Simulation summary

compound	system	theory	remark	result
gaseous Si(OH)4	-	ωB97X-D3(BJ)	-	dipole moment 0.01 D
isolated system of one neutral sodium atom and one neutral zinc atom	positive sign corresponds to δ+ on Zn, lowest electronic state obtained	scalar-relativistic r²SCAN	-	dipole moment (0.45 Å apart) 1.01 D; dipole moment (0.5 Å apart) 0.64 D; dipole moment (0.6 Å apart) 1.43 D; dipole moment (0.7 Å apart) 0.75 D; dipole moment (0.8 Å apart) -3.04 D; dipole moment (0.9 Å apart) -3.25 D
an isolated pair of neutral Zr and Mo atoms	lowest electronic state found, positive if the Mo end is positive	scalar-relativistic r²SCAN	-	dipole moment (0.3 Å apart) -1.08 D; dipole moment (0.35 Å apart) 1.09 D; dipole moment (0.4 Å apart) 0.77 D; dipole moment (0.45 Å apart) 0.33 D; dipole moment (0.5 Å apart) 0.26 D; dipole moment (0.6 Å apart) 0.46 D
gaseous Fe(CO)4	name: tetracarbonyliron	ωB97M-V without VV10//ωB97X-D3(BJ)	a ground state's spin is unsure	dipole moment 1.10 D
isolated system of one neutral vanadium atom and one neutral nickel atom	positive sign corresponds to δ+ on Ni, lowest electronic state obtained	scalar-relativistic r²SCAN	-	dipole moment (1.8 Å apart) -2.00 D; dipole moment (2 Å apart) -2.40 D
gaseous MgCp2	-	PBE0-D3(BJ)	-	dipole moment 0.01 D; HOMO energy -6.36 eV; calculated HOMO-LUMO gap 6.09 eV; zero-point energy 439.6 kJ/mol; standard entropy at 298 K 390 J/(mol K); harmonic wavenumber of the strongest infrared band 797 cm-1
gaseous SbF	name: antimony monofluoride	ωB97M-V without VV10//ωB97X-D3(BJ)	-	dipole moment 2.39 D
gaseous WOF4(SMe2)	-	PBE0-D3(BJ)	-	dipole moment 4.60 D; HOMO energy -7.88 eV; calculated HOMO-LUMO gap 4.71 eV; zero-point energy 237.9 kJ/mol; standard entropy at 298 K 468 J/(mol K); harmonic wavenumber of the strongest infrared band 670 cm-1
gaseous Rh(EtCp)	name: (ethylcyclopentadienyl)rhodium	ωB97M-V without VV10//ωB97X-D3(BJ)	-	dipole moment 1.47 D
gaseous Al(C2H4)(C2H5)2	-	ωB97X-D3(BJ)	-	dipole moment 0.46 D
isolated system of one neutral phosphorus atom and one neutral zinc atom	positive sign corresponds to δ+ on Zn, lowest electronic state obtained	scalar-relativistic r²SCAN	-	dipole moment (1.1 Å apart) 0.71 D; dipole moment (1.2 Å apart) 1.10 D; dipole moment (1.3 Å apart) 1.49 D; dipole moment (1.4 Å apart) 1.88 D; dipole moment (1.5 Å apart) 2.24 D; dipole moment (1.6 Å apart) 2.56 D
gaseous Al(iPr)2	name: diisopropylaluminium	ωB97M-V without VV10//ωB97X-D3(BJ)	-	dipole moment 0.36 D
isolated system of one neutral ruthenium atom and one neutral indium atom	positive sign corresponds to δ+ on In, lowest electronic state obtained	scalar-relativistic r²SCAN	-	dipole moment (1.4 Å apart) -1.19 D; dipole moment (1.5 Å apart) -1.26 D; dipole moment (1.6 Å apart) -0.97 D; dipole moment (1.8 Å apart) 0.31 D; dipole moment (2 Å apart) 0.28 D; dipole moment (2.2 Å apart) 0.34 D
isolated system of one neutral helium atom and one neutral strontium atom	positive sign corresponds to δ+ on Sr, lowest electronic state obtained	scalar-relativistic r²SCAN	-	dipole moment (1.3 Å apart) 0.80 D; dipole moment (1.4 Å apart) 0.09 D; dipole moment (1.5 Å apart) -0.54 D; dipole moment (1.6 Å apart) -1.08 D; dipole moment (1.8 Å apart) -1.85 D; dipole moment (2 Å apart) -2.26 D
gaseous Sn(NEtMe)2	-	PBE0-D3(BJ)	-	dipole moment 0.39 D; HOMO energy -5.70 eV; calculated HOMO-LUMO gap 4.24 eV; zero-point energy 577.5 kJ/mol; standard entropy at 298 K 473 J/(mol K); harmonic wavenumber of the strongest infrared band 2974 cm-1
gaseous ZnMe(SMe)	-	PBE0-D3(BJ)	-	dipole moment 1.77 D; HOMO energy -6.53 eV; calculated HOMO-LUMO gap 5.85 eV; zero-point energy 195.1 kJ/mol; standard entropy at 298 K 359 J/(mol K); harmonic wavenumber of the strongest infrared band 695 cm-1
isolated system of one neutral boron atom and one neutral titanium atom	positive sign corresponds to δ+ on Ti, lowest electronic state obtained	scalar-relativistic r²SCAN	-	dipole moment (1.4 Å apart) 5.69 D; dipole moment (1.5 Å apart) 5.62 D; dipole moment (1.6 Å apart) 5.16 D
gaseous B(NH2)2	name: diamidoboron	ωB97M-V without VV10//ωB97X-D3(BJ)	-	dipole moment 1.68 D
gaseous NbO(NH2)3	-	PBE0-D3(BJ)	-	dipole moment 3.43 D; HOMO energy -6.84 eV; calculated HOMO-LUMO gap 6.29 eV; zero-point energy 203.7 kJ/mol; standard entropy at 298 K 370 J/(mol K); harmonic wavenumber of the strongest infrared band 430 cm-1
isolated system of one neutral indium atom and one neutral iridium atom	positive sign corresponds to δ+ on Ir, lowest electronic state obtained	scalar-relativistic r²SCAN	-	dipole moment (0.4 Å apart) 1.14 D; dipole moment (0.45 Å apart) 0.81 D; dipole moment (0.5 Å apart) 1.89 D; dipole moment (0.6 Å apart) 0.53 D; dipole moment (0.7 Å apart) -0.29 D; dipole moment (0.8 Å apart) -0.01 D
gaseous InMeBr	name: bromo(methyl)indium	ωB97M-V without VV10//ωB97X-D3(BJ)	-	dipole moment 3.30 D
gaseous Al(allyl)3	name: tris(allyl)aluminium	ωB97M-V without VV10//ωB97X-D3(BJ)	-	dipole moment 0.32 D
gaseous [Sn(OH)4]2	-	PBE0-D3(BJ)	-	dipole moment 0.75 D; HOMO energy -8.88 eV; calculated HOMO-LUMO gap 6.89 eV; zero-point energy 290.4 kJ/mol; standard entropy at 298 K 550 J/(mol K); harmonic wavenumber of the strongest infrared band 928 cm-1
gaseous CH3CH2I	-	ωB97X-D3(BJ)	-	dipole moment 1.91 D